First-principles data

crystal, system, method, remark, "binding energy of H relative to interstitial H at 5.3 Å into the amorphous In3GaZn2O8, positive for bound, EF at the a-In3GaZn2O8 CBM [eV]"
V_O–H complex near the a-Al2O3/a-In3GaZn2O8 interface, at a depth of 0.6 Å in amorphous In3GaZn2O8 from interface 2, HSE, one site in one model; a lower structure may be missing; not checked against measurements, -0.85